First-principles data

formula & symmetry & method & result \\
\hline
Cs2Tl3Cl5 & C2/m & r2SCAN+rVV10 & electrons per atom (filled shells, Cs 5p) 6.0; band centre from the valence band top (filled shells, Cs 5p) -6.87 eV; electrons per atom (filled shells, Tl 6s) 1.9; band centre from the valence band top (filled shells, Tl 6s) -3.31 eV; electrons per atom (filled shells, Tl 6p) 0.8; electrons per atom (filled shells, Cl 3p) 5.6 \\
YZrRh2 & P4/mmm & DFT-r2SCAN & width of hyperbolic range 0.00 eV; mean interband ε2 from 800 to 2500 nm 26 \\